DFT results

Formula  Case  Method  Remark  Ru-Ru bond length (min) [angstrom]  Maximum bond distance r_max(Ru–Ru) [angstrom]  Ru–S(ads) bond length [angstrom]
Ru(0001) with one hcp-bound O atom per four top-layer Ru atoms (2×2 periodicity)  surface Ru atom (bonded to 9 Ru, and to S of the adsorbate; 0.9 Å below the adsorbate-free surface's top heavy atom) beside reacted SF4 (split into F3S (on Ru) and F (on Ru)), coverage 0.99 per nm²  r2SCAN+rVV10  other products may be lower  2.71  2.82  2.02